Q: What does r2SCAN meta-GGA give for the point defect Zn_{Al} in hexagonal scandium rhodium aluminum silicide (Sc3RhAl3Si2) (P-62m, no. 189) (1/9 substitution)?
A: The average DOS within approximately ±0.4 eV of the Fermi level is 0.302 states/eV per atom.

Task: estimate the r2SCAN meta-GGA result for the point defect Ta_{Mo} (8-fold site) in tetragonal V4Mo3Co intermetallic (P4/mmm, no. 123) (1/12 substitution).
Answer: substitution energy 0.3 eV